Simulation summary

the gas-phase reaction Ru(dmbd)(CO)2 + cyclo[NHSiH2NHSiH2] → RuH(cyclo[NSiH2NHSiH2])(dmbd)(CO)2, second reactant: a molecular model of a silazane ring of two Si; surface modeled: silicon nitride; dmbd: 2,3-dimethylbutadiene
functional: ωB97X-D3(BJ)
Hirshfeld charge of Ru in the first reactant: 0.30 e

two-atom system of uncharged Au and Hg in free space, lowest electronic state found, relative to the separated-atom limit
functional: scalar-relativistic PBE0
remark: not checked against measurements
pair interaction energy at an interatomic distance of 0.45 Å: 8226.0 eV
pair interaction energy at an interatomic distance of 0.5 Å: 5713.4 eV
pair interaction energy at an interatomic distance of 0.6 Å: 2987.9 eV
pair interaction energy at an interatomic distance of 0.7 Å: 1682.2 eV
pair interaction energy at an interatomic distance of 0.8 Å: 988.8 eV
pair interaction energy at an interatomic distance of 0.9 Å: 602.1 eV

gas-phase reaction SnCl → Sn + Cl
functional: PBE0-D3(BJ)
remark: spin-orbit coupling is treated only roughly
bond dissociation energy at 298 K (as an enthalpy): 366.0 kJ/mol
reaction entropy ΔS<sub>r</sub> (298 K, 1 bar): 80 J/(mol K)

*WO<sub>2</sub> → *WO + *O over W(110)
functional: RPBE//rev-vdW-DF2
remark: this method puts whole depositions too far uphill
reaction energy E<sub>rxn</sub>, non-interacting separate adsorbates: 0.31 eV